Formula, Space group, Theory, Result, measured
NaNiO2, P21/c, r²SCAN+U, density 4.80 g cm⁻³; formation energy with respect to competing phases 8 meV atom⁻¹, "NaNiO2 (monoclinic low-temperature form, C2/m): density 4.72 g/cm³"
rutile MnF2, P42/mnm, r²SCAN+U+rVV10, density 3.94 g cm⁻³; formation energy with respect to competing phases -218 meV atom⁻¹, "density 3980 kg/m³ (tetragonal, 298 K)"
octalithium silicate, P63cm, r²SCAN, density 2.24 g cm⁻³; formation energy with respect to competing phases -5 meV atom⁻¹; crystal binding energy relative to isolated atoms 4.62 eV atom⁻¹, -
Fe2O5P, I41md, r²SCAN+U, density 4.11 g cm⁻³, "Fe2O5P (α, Pnma): density 4.039 g/cm³ (single crystal)"
ClSSm, Pmmn, PBE, density 3.77 g cm⁻³; formation energy with respect to competing phases 22 meV atom⁻¹, -
Os2Si3Ti2W2, Ima2, PBE, density 11.76 g cm⁻³; crystal binding energy relative to isolated atoms 6.97 eV atom⁻¹; total DOS at the Fermi energy 0.24 per eV per atom, -
BiSc2, I4/mmm, r²SCAN, density 6.66 g cm⁻³; formation energy with respect to competing phases 29 meV atom⁻¹; crystal binding energy relative to isolated atoms 4.08 eV atom⁻¹; total DOS at the Fermi energy 0.70 per eV per atom, -
ScFeGa5, P4/mmm, r²SCAN, density 6.58 g cm⁻³; crystal binding energy relative to isolated atoms 3.63 eV atom⁻¹; total DOS at the Fermi energy 0.256 per eV per atom, -